DFT results

| Formula | Space group | System | Method | Remark | Result |
|---|---|---|---|---|---|
| the gas-phase dissociation Zr(MeCp)2Me⁻ → Zr(MeCp)2 + CH3⁻ | - | - | ωB97M-V//ωB97X-D3(BJ) | not checked against measurements; a ground state's spin is unsure | dissociation energy at 0 K 3.16 eV |
| H interstitial in amorphous InGaZnO4 | - | structure 1, 168 atoms per cell, EF = EC, μ = ½E(H2) | HSE06 (relaxed in HSE06) | a learned potential made the glass; not checked against measurements; includes a lasting rearrangement of the glass | formation energy at the most stable site (charge -1, as a hydroxyl beside two trapped electrons) -0.16 eV |
| gas-phase dissociation MoF5(SMe)⁻ → MoF5⁻ + SMe | - | - | ωB97M-V//ωB97X-D3(BJ) | not checked against measurements; far from the other functionals | dissociation energy at 0 K 1.81 eV |
| the gas-phase reaction HfCl3(NHtBu) → HfCl3(NH2) + Me2C=CH2 | - | - | PBE0-D3(BJ) | not checked against measurements | activation enthalpy at 298 K (one step) 260.8 kJ/mol; activation entropy at 298 K and 1 bar (one step) 17 J/(mol K) |
| host Zn-O bond close to the interface of an amorphous SiO2 film on amorphous InGaZnO4 | - | 0.6 Å into the amorphous SiO2 from interface 1, total charge 0, reaction: Zn-O + HF → Zn-F + H-O | r²SCAN | one path at one site in one model; not checked against measurements | forward barrier 1.16 eV; reverse barrier 0.09 eV; reaction energy (final less initial state) 1.07 eV |
| SiClI2 adsorbed on Si-terminated PtSi(011) (axes b < a < c) | - | - | r²SCAN+rVV10//rev-vdW-DF2 | the same calculation in rev-vdW-DF2 missed its lab check; a bond is so stretched that an adsorbate may be little more than its pieces | formation energy (against HCl(g), SiH4(g), HI(g) and H2(g)) -3.98 eV |
| NMe3 adsorbed on bare TiN(100) | - | coverage 0.86 × 10¹⁴ cm⁻², molecular state | vdW-DF2 | - | shortest bond from adsorbate N to surface Ti 2.58 Å |
| clean Si(001)-2×1, strained by −3.0% in its plane, with its top layer of P | - | reaction 2 P (top layer) → P2(g) + a dimer vacancy (desorption of a group V dimer) at the two atoms of one dimer (bare P and bare P), 2.22 nm² slab cell | HSE06-D3(BJ)//r²SCAN+rVV10 | not checked against measurements; for the first to leave a perfect terrace | reaction energy (to the separated products) 6.66 eV |
| Si(111) with one H bonded to every outermost Si atom | - | etch step (*Si)GeH3 + HF(g) → *SiH + GeH3F(g) (HF breaking the last Ge-Si back bond), lateral cell area of 1.15 nm² | transition-state theory on ωB97M-V//r²SCAN+rVV10 with a CCSD(T) cluster correction | r2SCAN+rVV10 missed its lab check on barriers | log10 of the rate of crossing the barrier in s⁻¹ (from the gas at 1 Torr, per free site, 25 °C) -31.3; log10 of the rate of crossing the barrier in s⁻¹ (from the gas at 1 Torr, per free site, 250 °C) -16.6; log10 of the rate of crossing the barrier in s⁻¹ (from the gas at 1 Torr, per free site, 600 °C) -8.7; log10 of the rate constant of crossing the barrier in s⁻¹ (from the adsorbed state, 25 °C) -24.0 |
| vacancy-compensated P21/c ZrO2 with 6.25 cation% Y and 1.56% of the O sites empty (dopants filling adjacent cation layers in sequence, layer normal along c of the polar phase) | - | variable-cell relaxation to zero stress, Zr30Y2O63 supercell | HSE | not checked against measurements | theoretical band gap (counting any defect levels) 5.24 eV |
| RhAl | Pm-3m | free-standing 0.21 nm thick (110) film, 1 atomic layer, 300 K, current along [001] | RPBE on rescaled r²SCAN geometries | not checked against measurements | ballistic conductance per width (Fermi level shifted by -0.2 eV) 3.97 G₀/nm; ballistic conductance per width (Fermi level shifted by -0.1 eV) 3.91 G₀/nm; ballistic conductance per width (Fermi level shifted by +0.1 eV) 3.47 G₀/nm; ballistic conductance per width (Fermi level shifted by +0.2 eV) 2.82 G₀/nm |
| W (110), bare | - | reaction Mo(NtBu)2(NMe2)2 → Mo(NtBu)2(NMe2)* + NMe2* (Mo(NtBu)2(NMe2)2 = bis(tert-butylimido)bis(dimethylamido)molybdenum) at a full inhibitor layer of butylphosphonic acid (bound by BuPO3H2 → PC4H10O3* + ½ H2; 5.4 per nm²), lateral cell area: 1.48 nm² | optB88-vdW//r²SCAN+rVV10 | not checked against measurements; a surface atom is drawn up, over an unknown barrier; from a constrained structure, not a true saddle; its electronic state is in doubt | transition-state energy (relative to the separated reactants) 10.02 eV; activation barrier (from the adsorbed state) 11.01 eV; shift of the transition-state energy by the inhibitor (inhibited less uninhibited surface, each at its best site) 14.82 eV |
| IrH(CO)2 adsorbed on the Ir(111) surface | - | - | r²SCAN+rVV10//rev-vdW-DF2 | the same calculation in rev-vdW-DF2 missed its lab check | formation energy (against Ir(s), CH4(g), H2O(g) and H2(g)) 2.57 eV |
| H2S on α-cristobalite SiO2(101) with 4.9 Cl/nm² | - | coverage 0.61 × 10¹⁴ cm⁻², molecular state | ωB97M-V//r²SCAN+rVV10 | not checked against measurements | adsorption energy (negative if bound) -0.24 eV |
| orthorhombic La2Ni2In | No. 55 | relaxed using the r2SCAN functional, c the shortest axis and b the longest | HSE | - | ballistic conductance per area (across the (001) plane) 0.419 ×10¹⁵ S/m²; ballistic conductance per area (across the (100) plane) 0.248 ×10¹⁵ S/m²; ballistic conductance per area (across the (010) plane) 0.272 ×10¹⁵ S/m²; ballistic conductance per area (across the (110) plane) 0.261 ×10¹⁵ S/m²; ballistic conductance per area (across the (101) plane) 0.390 ×10¹⁵ S/m²; ballistic conductance per area (across the (011) plane) 0.416 ×10¹⁵ S/m² |
| gaseous TiCl(OMe)3⁻ | - | doublet, anion of: chlorotrimethoxotitanium | ωB97X-D3(BJ) | - | lowest Hirshfeld spin population on one methoxo ligand 0.01; highest Hirshfeld spin population on one methoxo ligand 0.04 |
| HCl on Si-terminated Mo3Si(110) | - | - | r²SCAN+rVV10//rev-vdW-DF2 | the same calculation in rev-vdW-DF2 missed its lab check | adsorption energy (negative if bound) -0.32 eV |
| one H2 molecule on free-standing monolayer 1H-WSe2 with two Se vacancies, one in each face and as close as they can be | - | at the top of the permeation barrier | r²SCAN+rVV10 | the gas bonds to the opening on its way, and may stay there; the molecule splits and forms again on the way; the molecule can also react with the sheet | distance of its centre of mass from the sheet's mid-plane 2.02 Å; lateral distance of its centre of mass from the defect's centre 0.69 Å; acute angle between the molecule's axis and the sheet's normal 61 degrees; Bader charge of the molecule -0.07 e; shortest distance from the molecule's H to the sheet's W 2.09 Å; H-H bond length in the molecule 0.793 Å |
| wurtzite CdSe | - | N(Se) center | r²SCAN+rVV10 | - | Bader charge of the N atom (defect charge -1) -1.35 e |
| gaseous NbMe2⁺ | - | triplet, cation of: dimethylniobium | ωB97X-D3(BJ) | - | zero-point energy 1.838 eV |
| gaseous HfCl(NH2)3⁺ | - | doublet, cation of: triamidochlorohafnium | ωB97X-D3(BJ) | - | largest N-Hf-N angle 112 degrees |
| the reaction SiF3I* → SiF3* + I* on Si-terminated NiSi2(111) | - | - | r²SCAN+rVV10//rev-vdW-DF2 | the same calculation in rev-vdW-DF2 missed its lab check | activation barrier from the adsorbed reactant 0.42 eV; energy of the transition state relative to the gas-phase reactant 0.05 eV |
| a free-standing (001) film of 2 cation layers cut from monoclinic (P21/c) HfO2 | - | with 2 H2O taken up on each face per 26 Å² cell | HSE06 on r²SCAN+rVV10 geometries | this method missed its lab check; sensitive to the arrangement of H; the k-mesh can miss a band edge | ionisation energy (from the bulk band edge, mean of both faces) 7.01 eV |
| Mo (110), bare | - | reaction MoO2Cl2 → MoO2Cl2* (between the inhibitors) at a full inhibitor layer of pivalic acid (bound by tBuCOOH → C5H9O* + O* + ½ H2; 2.6 per nm²), lateral cell area: 1.54 nm² | r²SCAN+rVV10 | not checked against measurements; the inhibitors move aside, over an unknown barrier; the top may be a constrained point on the way into the layer | transition-state energy (relative to the separated reactants) -0.19 eV; activation barrier (from the adsorbed state) 0.29 eV |
| otherwise H-covered Ge(110) | - | reaction Sb(CH3)3(g) → Sb(CH3)2* + CH3* (dissociative adsorption) at two bonded surface atoms (bare Ge and bare Ge), 1.36 nm² cell | transition-state theory on HSE06-D3(BJ)//r²SCAN+rVV10 with a ωB97M-V cluster correction | r2SCAN+rVV10 missed its lab check on barriers; a higher saddle may lie on the way | log10 of the rate constant of crossing the barrier in s⁻¹ (from the adsorbed state, 300 °C) -1.7; log10 of the rate constant of crossing the barrier in s⁻¹ (from the adsorbed state, 400 °C) 0.4; log10 of the rate constant of crossing the barrier in s⁻¹ (from the adsorbed state, 500 °C) 2.0 |
| the reaction OSiO* → SiO* + O* on Al-terminated θ-CuAl2(001) | - | - | harmonic transition-state theory on rev-vdW-DF2 | this method missed its lab check on barriers; the surface itself rearranges | log10 of the forward rate constant in s⁻¹ (200 °C) 6.3; log10 of the forward rate constant in s⁻¹ (300 °C) 7.5; log10 of the forward rate constant in s⁻¹ (400 °C) 8.4 |
| single Ru adatom on the Cu(111) surface alloy with 25 at.% Ta in the outermost layer | - | - | r²SCAN+rVV10 | this method missed its lab check on metal adatoms; the added element's arrangement is assumed; one such structure, met by chance | adsorption energy from the free atom, once it has entered or rearranged the surface -6.566 eV |
| zinc blende GaN co-doped with 12.5% Mg and 12.5% Zr on the cation sites | - | relaxed lattice parameters and positions (zero stress), one Ga36Mg6Zr6N48 SQS, no configurational averaging | r²SCAN+rVV10 | - | effective coordination number of N 3.9; mean bond length of N 1.977 Å |
| Al_3 cluster adsorbed on Co(0001) | - | lowest-energy 2D structure, lying flat | RPBE | - | shortest Al-Al distance within the cluster 2.74 Å; shortest distance to a surface Co atom 2.41 Å; net Bader charge on the cluster 2.20 e; net Hirshfeld spin moment on the cluster 0.3 μB; adhesion energy against the free cluster frozen in this shape (positive if bound) 6.74 eV |
| the aqueous cleavage of the Si-Cl bond of Si(OH)3-Cl by water | - | 3 further explicit waters, in pure water, associative path | LC-ωPBE-D3(BJ)/SMD//B3LYP-D4 | this method missed its lab check | Gibbs energy barrier at 25 °C (largest rise from the reactants or any minimum reached first) 45.0 kJ/mol; log10 of the Eyring rate per bond in s⁻¹ (25 °C, in pure water) 4.9 |
| amorphous In-Ga-Zn oxide (In:Ga:Zn = 2:1:2) | - | O atom (bonded to 2 In and 2 Zn at 1.95 to 2.51 Å), defect-free, quenched sample 3 | r²SCAN with semicore states | such values missed their lab check; a learned potential made the glass | quadrupole coupling C_Q of ¹⁷O -3.79 MHz |
| gaseous cyclo[CH2CH2CH2CH2CHCH] | - | 10 Pa in N2 diluent (100 Pa) | unimolecular rate theory on ωB97M(2)//PBE0-D3(BJ) | the same calculation in ωB97M-V missed its lab check on main-group rates; faster routes may be missing | log10 of the total one-step unimolecular decomposition rate in s⁻¹ (100 °C) -24.1; log10 of the total one-step unimolecular decomposition rate in s⁻¹ (200 °C) -16.3; log10 of the total one-step unimolecular decomposition rate in s⁻¹ (300 °C) -11.2; log10 of the total one-step unimolecular decomposition rate in s⁻¹ (400 °C) -7.5; temperature at which the total one-step unimolecular decomposition rate reaches 0.01 s⁻¹ 640 °C |